At the ωB97X-D3(BJ) level, the formation of MoF4 and CH3F from MoF5 and CH3 via gas-phase abstraction shows a reaction entropy change ΔS at 298 K and a pressure of 1 bar of 7.9 J/(mol K) and a zero-point vibrational energy contribution to the heat of reaction of 16.4 kJ mol⁻¹.
At the LDA level, ZrO2:Sr (3.12 cat%) in the monoclinic P21/c phase with compensating V_O on 1.56% of sites (film constrained in plane to the (001) net of the polar phase, biaxially strained by +2%, own lowest-energy orientation, alloy modeled by one Zr31SrO63 SQS) (remark: not checked against measurements) shows a film energy relative to the polar orthorhombic phase (Pca2_1) film of -56.5 meV per formula unit.
According to rev-vdW-DF2, the band of the antisymmetric C-H stretch of CH3 bonded to O (4 modes per cell) at the reacting site after the step O-H* + Si(nPr)(OMe)3 → O-Si(nPr)(OMe)2* + MeOH on amorphous SiO2 with 4.1 OH/nm² (computational cell 1.5 nm² in area) (remark: such values missed their lab check in r2SCAN+rVV10; one small patch, and a learned potential made the glass; the product may have lower forms) has an intensity-weighted band centre (harmonic) of 3008 cm^-1.
At the transition-state theory on optB88-vdW//r2SCAN+rVV10 level, the reaction Ru(EtCp)2 → C14H17Ru* + H* (by C-H scission, on the surface's metal atoms; Ru(EtCp)2 = bis(ethylcyclopentadienyl)ruthenium) at a full inhibitor layer of benzotriazole (bound by benzotriazole → C6H4N3* + ½ H2; 5.0 per nm²), less one molecule per cell, on bare TiN(100) (1.78 nm² cell, gas at 10 Pa) (remark: not checked against measurements; from a constrained structure, not a true saddle; the final products' energy is unknown; with estimated vibrations) shows a log10 of the net rate per site in s⁻¹ at 150 °C, for this reaction in the absence of competing ones of -33.6, a log10 of the net rate per site in s⁻¹ at 250 °C, for this reaction in the absence of competing ones of -27.4 and a log10 of the net rate per site in s⁻¹ at 350 °C, for this reaction in the absence of competing ones of -23.1.